Simulation summary

Crystal & Space group & Case & Theory & Remark & Electron affinity [eV] \\
\hline
Sr₂BiI & - & (11-20) slab, ~10 Å thick, indexed on the ordered crystal's axes, outermost Bi replaced by P & BLYP & - & 1.16 \\
orthorhombic DyAlO₃(001) surface & - & 10.3 Å thick film & DFT-HSE06 & doubtful & 2.19 \\
KFeCl4 & P21/c & (001) surface, 14.6 Å film & HSEsol & doubtful: the run may have ended in a false, metastable or unconverged electronic or spin state & 5.08 \\
Na₂Li₂SrP₂(11-20) surface & R-3m, rhombohedral & 11.1 Å thick film & DFT-r2SCAN & - & 2.30 \\